Relaxed structures from a DFT study of interstitial H at the Ga core of the 30° Shockley partial in GaP (F-43m)

They can include metastable forms and reference structures, such as a clean host or a free molecule. Learned potentials proposed many of the starting structures, and made any amorphous part.

The defect in the perfect supercell (Ga288HP288, charge +1), relaxed in r2SCAN:
577
Lattice="20.0321 -18.8864 0 20.0321 18.8864 0 0 0 15.4207" pbc="T T T"
P 20.032 -16.528 0
Ga 22.258 -15.746 0
P 15.58 -13.378 0
P 22.255 -13.383 0.001
Ga 17.805 -12.593 0
Ga 24.481 -12.609 0.003
P 11.129 -10.23 0
P 17.803 -10.232 0
P 24.478 -10.243 0.009
Ga 26.701 -9.479 0.011
Ga 13.354 -9.443 0
Ga 20.026 -9.449 0.003
P 13.353 -7.083 -0.001
P 26.74 -7.104 0.016
Ga 8.903 -6.297 0
Ga 15.576 -6.294 -0.001
Ga 22.235 -6.289 0.017
Ga 28.967 -6.275 0.011
P 8.903 -3.936 0
P 15.578 -3.934 -0.001
P 28.945 -3.924 0.01
P 35.617 -3.934 0.002
Ga 4.453 -3.151 0
Ga 11.128 -3.15 0
Ga 17.8 -3.144 -0.001
Ga 24.47 -3.127 0.017
Ga 31.178 -3.138 0.004
P 4.452 -0.79 0
P 11.129 -0.789 0
P 17.804 -0.785 -0.001
P 31.165 -0.782 0.001
P 37.841 -0.787 0
Ga 0.003 -0.003 0
Ga 6.678 -0.006 0
Ga 13.353 -0.001 0
Ga 20.027 0.005 -0.001
Ga 26.714 0.009 0.003
Ga 33.393 0.004 0
P 6.678 2.356 0.001
P 13.355 2.36 0.001
P 20.031 2.363 -0.001
P 26.71 2.366 0
P 33.389 2.363 0
Ga 8.905 3.136 0.003
Ga 15.58 3.148 0
Ga 35.615 3.148 0
Ga 22.256 3.152 -0.001
Ga 28.937 3.152 0
P 8.908 5.499 0.006
P 15.581 5.509 0.001
P 22.258 5.51 0
P 28.936 5.51 0
Ga 11.133 6.29 0.003
Ga 17.807 6.296 0
Ga 24.484 6.297 0
Ga 31.162 6.297 0
P 11.134 8.653 0.006
P 17.808 8.656 0.001
P 24.484 8.656 0
Ga 13.362 9.442 0.003
Ga 20.034 9.444 0
Ga 26.71 9.443 0
P 13.366 11.803 0.007
P 20.034 11.804 0.001
P 26.71 11.803 0
Ga 15.592 12.593 0.003
Ga 22.261 12.59 0
P 22.26 14.95 0
Ga 17.812 15.739 0.001
Ga 18.92 -15.741 1.928
P 18.918 -13.38 1.928
P 25.597 -13.383 1.931
Ga 14.468 -12.591 1.928
Ga 21.143 -12.597 1.929
P 14.466 -10.23 1.927
P 21.141 -10.233 1.929
P 27.825 -10.235 1.937
Ga 23.363 -9.45 1.936
Ga 10.016 -9.443 1.927
Ga 16.69 -9.444 1.928
P 10.016 -7.083 1.927
P 16.691 -7.083 1.925
P 23.369 -7.086 1.925
P 30.054 -7.083 1.937
Ga 12.24 -6.296 1.926
Ga 18.912 -6.293 1.928
Ga 25.587 -6.288 1.946
Ga 32.283 -6.292 1.931
P 5.566 -3.936 1.927
P 12.241 -3.936 1.927
P 18.916 -3.933 1.924
P 25.6 -3.931 1.925
P 32.279 -3.933 1.931
Ga 7.791 -3.151 1.927
Ga 14.464 -3.147 1.926
Ga 21.137 -3.142 1.929
Ga 27.827 -3.137 1.936
Ga 34.507 -3.145 1.929
P 1.114 -0.788 1.928
P 7.791 -0.79 1.928
P 14.467 -0.787 1.927
P 21.143 -0.784 1.925
P 27.825 -0.781 1.929
P 34.502 -0.786 1.928
Ga 3.34 -0.004 1.928
Ga 10.017 -0.004 1.928
Ga 16.69 0.002 1.926
Ga 23.366 0.006 1.929
Ga 30.053 0.005 1.929
Ga 36.729 0 1.928
P 3.339 2.358 1.928
P 10.018 2.357 1.93
P 16.693 2.362 1.927
P 23.371 2.364 1.925
P 30.05 2.363 1.928
P 36.726 2.361 1.928
Ga 5.565 3.14 1.929
Ga 12.242 3.146 1.929
Ga 32.276 3.15 1.928
Ga 18.917 3.15 1.927
Ga 25.596 3.152 1.928
P 12.243 5.508 1.931
P 18.919 5.51 1.927
P 25.597 5.51 1.927
P 32.274 5.509 1.927
Ga 7.791 6.286 1.93
Ga 14.469 6.294 1.929
Ga 21.145 6.297 1.927
Ga 27.823 6.297 1.927
P 14.469 8.656 1.931
P 21.146 8.657 1.928
P 27.823 8.656 1.927
Ga 10.021 9.44 1.932
Ga 16.697 9.443 1.929
Ga 23.372 9.443 1.928
P 16.698 11.804 1.931
P 23.373 11.803 1.927
Ga 18.924 12.591 1.929
Ga 25.598 12.59 1.927
P 18.922 14.951 1.928
Ga 21.148 15.737 1.928
P 26.717 -7.087 3.848
P 20.032 -16.527 3.855
Ga 22.258 -15.744 3.855
P 15.58 -13.378 3.855
P 22.257 -13.381 3.855
Ga 17.805 -12.593 3.855
Ga 24.481 -12.598 3.857
P 11.129 -10.23 3.855
P 17.804 -10.231 3.855
P 24.482 -10.234 3.858
Ga 26.707 -9.451 3.862
Ga 13.353 -9.443 3.855
Ga 20.026 -9.445 3.856
P 13.353 -7.083 3.853
P 20.028 -7.083 3.852
Ga 8.903 -6.297 3.855
Ga 15.576 -6.295 3.853
Ga 22.248 -6.292 3.853
Ga 28.942 -6.29 3.863
P 8.904 -3.937 3.855
P 15.579 -3.934 3.853
P 22.256 -3.933 3.851
P 28.939 -3.931 3.858
P 35.616 -3.934 3.856
Ga 4.454 -3.15 3.855
Ga 11.129 -3.15 3.854
Ga 17.801 -3.145 3.853
Ga 24.478 -3.139 3.853
Ga 31.167 -3.142 3.857
P 4.453 -0.789 3.855
P 11.13 -0.79 3.855
P 17.805 -0.785 3.853
P 24.484 -0.782 3.852
P 31.164 -0.784 3.856
P 37.84 -0.787 3.855
Ga 0.002 -0.002 3.855
Ga 6.678 -0.005 3.855
Ga 13.354 0 3.855
Ga 20.028 0.004 3.853
Ga 26.71 0.007 3.856
Ga 33.391 0.003 3.855
P 6.678 2.358 3.856
P 13.355 2.361 3.856
P 20.031 2.363 3.853
P 26.71 2.365 3.855
P 33.388 2.362 3.855
Ga 8.903 3.144 3.856
Ga 15.58 3.148 3.855
Ga 35.614 3.148 3.855
Ga 22.256 3.152 3.853
Ga 28.937 3.151 3.855
P 8.904 5.507 3.858
P 15.581 5.509 3.856
P 22.258 5.511 3.854
P 28.936 5.51 3.855
Ga 11.13 6.294 3.858
Ga 17.807 6.296 3.855
Ga 24.484 6.297 3.855
Ga 31.162 6.296 3.855
P 11.129 8.657 3.861
P 17.807 8.656 3.857
P 24.484 8.657 3.855
Ga 13.357 9.443 3.858
Ga 20.034 9.443 3.856
Ga 26.71 9.443 3.855
P 13.356 11.804 3.858
P 20.036 11.803 3.855
P 26.71 11.803 3.855
Ga 15.585 12.592 3.857
Ga 22.262 12.59 3.855
P 22.26 14.951 3.855
Ga 17.811 15.739 3.856
Ga 18.92 -15.741 5.782
P 18.918 -13.379 5.782
P 25.596 -13.381 5.783
Ga 14.467 -12.591 5.782
Ga 21.142 -12.595 5.782
P 14.466 -10.231 5.782
P 21.142 -10.232 5.782
P 27.821 -10.229 5.793
Ga 10.016 -9.443 5.782
Ga 16.69 -9.444 5.782
Ga 23.364 -9.445 5.781
P 10.016 -7.083 5.782
P 16.689 -7.083 5.78
P 23.367 -7.083 5.775
P 30.047 -7.081 5.793
Ga 12.241 -6.296 5.782
Ga 18.91 -6.293 5.777
Ga 25.589 -6.289 5.759
Ga 32.277 -6.292 5.785
P 5.566 -3.937 5.782
P 12.242 -3.936 5.782
P 18.916 -3.933 5.779
P 25.596 -3.93 5.775
P 32.277 -3.933 5.784
Ga 7.791 -3.151 5.782
Ga 14.465 -3.147 5.781
Ga 21.137 -3.142 5.776
Ga 27.822 -3.14 5.781
Ga 34.505 -3.146 5.783
P 1.115 -0.788 5.782
P 7.791 -0.79 5.782
P 14.467 -0.787 5.782
P 21.143 -0.783 5.779
P 27.824 -0.782 5.782
P 34.502 -0.786 5.783
Ga 3.34 -0.004 5.783
Ga 10.017 -0.005 5.781
Ga 16.691 0.002 5.781
Ga 23.366 0.009 5.777
Ga 30.051 0.005 5.782
Ga 36.729 0 5.783
P 3.339 2.358 5.783
P 10.018 2.356 5.781
P 16.693 2.362 5.782
P 23.37 2.366 5.78
P 30.049 2.363 5.782
P 36.726 2.361 5.782
Ga 5.565 3.142 5.783
Ga 12.242 3.147 5.784
Ga 18.918 3.15 5.781
Ga 32.276 3.15 5.782
Ga 25.596 3.152 5.782
P 12.242 5.51 5.785
P 18.919 5.509 5.782
P 25.597 5.511 5.782
P 32.274 5.509 5.782
Ga 7.789 6.292 5.785
Ga 14.469 6.295 5.783
Ga 21.145 6.297 5.782
Ga 27.823 6.297 5.782
P 14.467 8.656 5.785
P 21.146 8.656 5.783
P 27.823 8.657 5.782
Ga 10.016 9.444 5.788
Ga 16.695 9.443 5.784
Ga 23.372 9.443 5.783
P 16.699 11.804 5.781
P 23.373 11.803 5.783
Ga 18.925 12.591 5.782
Ga 25.598 12.589 5.783
P 18.922 14.951 5.783
Ga 21.148 15.737 5.783
P 20.032 -16.527 7.71
Ga 22.258 -15.744 7.71
P 15.58 -13.378 7.71
P 22.256 -13.381 7.71
Ga 17.805 -12.593 7.709
Ga 24.481 -12.6 7.71
P 11.129 -10.23 7.71
P 17.803 -10.232 7.709
P 24.479 -10.235 7.708
Ga 13.354 -9.443 7.71
Ga 20.025 -9.446 7.706
Ga 26.7 -9.444 7.718
P 13.354 -7.083 7.709
P 20.021 -7.084 7.704
P 26.694 -7.071 7.689
Ga 8.904 -6.297 7.71
Ga 15.577 -6.295 7.708
Ga 22.237 -6.289 7.69
Ga 28.933 -6.285 7.719
P 8.904 -3.936 7.71
P 15.578 -3.934 7.708
P 22.253 -3.93 7.704
P 28.939 -3.928 7.708
P 35.617 -3.934 7.71
Ga 4.453 -3.151 7.71
Ga 11.129 -3.15 7.709
Ga 17.8 -3.145 7.706
Ga 24.471 -3.129 7.69
Ga 31.169 -3.141 7.71
P 4.452 -0.79 7.71
P 11.13 -0.789 7.71
P 17.805 -0.786 7.708
P 24.482 -0.775 7.704
P 31.164 -0.783 7.71
P 37.841 -0.787 7.71
Ga 0.003 -0.002 7.71
Ga 6.678 -0.006 7.71
Ga 13.354 -0.001 7.709
Ga 20.028 0.005 7.706
Ga 26.71 0.008 7.707
Ga 33.392 0.003 7.71
P 6.678 2.356 7.709
P 13.355 2.36 7.71
P 20.031 2.363 7.709
P 26.71 2.365 7.709
P 33.388 2.362 7.71
Ga 8.905 3.136 7.707
Ga 15.58 3.148 7.71
Ga 35.614 3.148 7.71
Ga 22.256 3.151 7.708
Ga 28.937 3.152 7.709
P 8.908 5.497 7.704
P 15.581 5.509 7.711
P 22.258 5.51 7.71
P 28.936 5.51 7.71
Ga 11.13 6.294 7.713
Ga 17.807 6.296 7.71
Ga 24.484 6.297 7.71
Ga 31.162 6.297 7.71
P 11.125 8.659 7.718
P 17.807 8.656 7.711
P 24.484 8.656 7.71
Ga 13.357 9.442 7.713
Ga 20.034 9.443 7.71
Ga 26.71 9.443 7.71
P 13.368 11.803 7.704
P 20.035 11.803 7.71
P 26.71 11.803 7.71
Ga 15.593 12.593 7.708
Ga 22.261 12.59 7.71
P 22.26 14.95 7.71
Ga 17.812 15.739 7.71
Ga 18.92 -15.741 9.637
P 18.917 -13.38 9.637
P 25.596 -13.387 9.636
Ga 14.468 -12.591 9.637
Ga 21.141 -12.598 9.636
P 27.821 -10.261 9.643
P 14.467 -10.23 9.637
P 21.139 -10.234 9.636
Ga 23.36 -9.454 9.627
Ga 10.016 -9.443 9.638
Ga 16.691 -9.444 9.636
P 10.016 -7.083 9.637
P 16.69 -7.083 9.636
P 23.337 -7.088 9.627
P 30.077 -7.07 9.643
Ga 12.241 -6.296 9.637
Ga 18.911 -6.293 9.632
Ga 32.304 -6.291 9.629
Ga 25.515 -6.237 9.561
P 5.566 -3.937 9.638
P 12.241 -3.936 9.637
P 18.914 -3.933 9.634
P 25.591 -3.9 9.627
P 32.283 -3.931 9.636
Ga 7.791 -3.151 9.637
Ga 14.465 -3.147 9.636
Ga 21.133 -3.138 9.626
Ga 27.829 -3.133 9.627
Ga 34.51 -3.143 9.637
P 1.114 -0.789 9.638
P 7.791 -0.79 9.637
P 14.467 -0.787 9.637
P 21.142 -0.782 9.635
P 27.824 -0.779 9.636
P 34.504 -0.784 9.637
Ga 3.34 -0.006 9.637
Ga 10.017 -0.005 9.637
Ga 16.691 0.002 9.636
Ga 23.366 0.008 9.632
Ga 30.054 0.007 9.636
Ga 36.73 0.001 9.637
P 3.338 2.356 9.637
P 10.017 2.357 9.637
P 16.693 2.362 9.637
P 23.37 2.365 9.636
P 30.05 2.365 9.637
P 36.727 2.361 9.637
Ga 5.564 3.136 9.637
Ga 12.242 3.145 9.638
Ga 18.918 3.15 9.636
Ga 25.596 3.152 9.637
Ga 32.277 3.151 9.637
P 12.243 5.507 9.639
P 18.919 5.509 9.638
P 25.597 5.51 9.638
P 32.275 5.51 9.638
Ga 7.796 6.266 9.629
Ga 14.469 6.294 9.639
Ga 21.145 6.297 9.637
Ga 27.823 6.297 9.638
P 14.469 8.656 9.639
P 21.146 8.657 9.638
P 27.823 8.656 9.638
Ga 16.697 9.443 9.638
Ga 23.372 9.443 9.638
P 16.698 11.804 9.638
P 23.372 11.803 9.638
Ga 18.924 12.591 9.638
Ga 25.598 12.589 9.638
P 18.922 14.951 9.638
Ga 21.148 15.736 9.638
Ga 10.017 9.443 9.65
H 27.476 -7.623 10.258
P 26.797 -7.144 11.412
Ga 22.232 -6.276 11.543
Ga 24.457 -3.129 11.543
P 20.03 -16.53 11.565
Ga 22.256 -15.75 11.565
P 15.581 -13.377 11.565
P 22.25 -13.388 11.565
Ga 17.806 -12.592 11.565
Ga 24.477 -12.621 11.565
P 24.455 -10.253 11.566
P 11.129 -10.23 11.565
P 17.804 -10.231 11.565
Ga 26.69 -9.566 11.599
Ga 13.354 -9.443 11.565
Ga 20.027 -9.446 11.563
P 13.353 -7.083 11.565
P 20.023 -7.084 11.564
Ga 8.903 -6.297 11.565
Ga 15.576 -6.294 11.563
Ga 29.044 -6.235 11.599
P 8.904 -3.936 11.565
P 15.578 -3.934 11.564
P 22.244 -3.924 11.561
P 28.948 -3.899 11.566
P 35.617 -3.934 11.565
Ga 4.453 -3.151 11.565
Ga 11.128 -3.15 11.565
Ga 17.8 -3.144 11.562
Ga 31.188 -3.13 11.565
P 4.452 -0.79 11.565
P 11.129 -0.789 11.565
P 17.804 -0.785 11.564
P 24.482 -0.777 11.564
P 31.168 -0.776 11.565
P 37.84 -0.788 11.565
Ga 0.002 -0.004 11.565
Ga 6.678 -0.006 11.565
Ga 13.354 -0.001 11.565
Ga 20.027 0.005 11.562
Ga 26.711 0.007 11.563
Ga 33.397 0.007 11.565
P 6.678 2.356 11.565
P 13.355 2.36 11.565
P 20.031 2.363 11.564
P 26.71 2.364 11.565
P 33.39 2.365 11.565
Ga 8.905 3.137 11.566
Ga 15.58 3.148 11.565
Ga 35.616 3.15 11.565
Ga 22.256 3.152 11.564
Ga 28.937 3.151 11.565
P 8.906 5.499 11.565
P 15.581 5.508 11.566
P 22.258 5.51 11.565
P 28.936 5.51 11.565
Ga 11.132 6.288 11.567
Ga 17.807 6.296 11.565
Ga 24.484 6.297 11.565
Ga 31.162 6.297 11.565
P 11.134 8.653 11.569
P 17.808 8.656 11.566
P 24.484 8.656 11.566
Ga 13.363 9.443 11.568
Ga 20.034 9.443 11.566
Ga 26.71 9.443 11.565
P 13.364 11.804 11.565
P 20.035 11.804 11.566
P 26.71 11.803 11.565
Ga 15.592 12.592 11.566
Ga 22.261 12.59 11.566
P 22.259 14.95 11.566
Ga 17.812 15.739 11.566
Ga 18.92 -15.742 13.493
P 18.917 -13.38 13.493
P 25.596 -13.387 13.495
Ga 14.468 -12.591 13.493
Ga 21.142 -12.6 13.494
P 27.836 -10.253 13.519
P 14.467 -10.23 13.493
P 21.137 -10.234 13.494
Ga 23.365 -9.479 13.505
Ga 10.016 -9.443 13.493
Ga 16.69 -9.444 13.492
P 10.016 -7.083 13.493
P 16.689 -7.083 13.492
P 23.338 -7.103 13.475
P 30.075 -7.087 13.519
Ga 12.24 -6.296 13.492
Ga 18.909 -6.291 13.49
Ga 32.304 -6.289 13.499
P 5.565 -3.937 13.493
P 12.241 -3.936 13.492
P 18.914 -3.932 13.491
P 25.606 -3.896 13.475
P 32.282 -3.93 13.495
Ga 7.791 -3.151 13.493
Ga 14.465 -3.147 13.492
Ga 21.132 -3.138 13.492
Ga 27.854 -3.129 13.505
Ga 34.512 -3.144 13.494
P 1.114 -0.789 13.493
P 7.791 -0.79 13.493
P 14.467 -0.787 13.492
P 21.141 -0.782 13.491
P 27.824 -0.777 13.494
P 34.504 -0.784 13.493
Ga 3.34 -0.006 13.493
Ga 10.017 -0.005 13.493
Ga 16.69 0.002 13.492
Ga 23.364 0.009 13.49
Ga 30.056 0.007 13.494
Ga 36.731 0.001 13.493
P 3.338 2.356 13.493
P 10.018 2.356 13.494
P 16.693 2.362 13.493
P 23.37 2.366 13.492
P 30.05 2.365 13.493
P 36.727 2.361 13.493
Ga 5.565 3.135 13.494
Ga 12.243 3.144 13.494
Ga 18.917 3.15 13.492
Ga 25.596 3.152 13.493
Ga 32.277 3.151 13.493
P 12.244 5.506 13.495
P 18.919 5.51 13.493
P 25.597 5.51 13.493
P 32.274 5.51 13.493
Ga 7.795 6.266 13.499
Ga 14.47 6.294 13.494
Ga 21.145 6.297 13.493
Ga 27.823 6.297 13.493
P 14.471 8.655 13.495
P 21.145 8.657 13.493
P 27.823 8.656 13.493
Ga 10.031 9.433 13.496
Ga 16.698 9.443 13.494
Ga 23.372 9.443 13.493
P 16.698 11.804 13.495
P 23.372 11.803 13.493
Ga 18.925 12.591 13.494
Ga 25.598 12.589 13.493
P 18.922 14.951 13.493
Ga 21.148 15.737 13.493
Ga 25.435 -6.18 13.771
P 20.022 -7.086 15.416
P 22.254 -3.932 15.415
P 24.485 -0.776 15.417
